Calculated properties

Calculations on RbCaSb [P4/nmm, No. 129] (at a temperature of 600 K) with r²SCAN+rVV10 yield a median mean free path of heat carriers of 6.8 nm, a v_median of heat-carrying phonons of 1.7 km s⁻¹ and a median relaxation time τ of the heat carriers of 3.8 ps.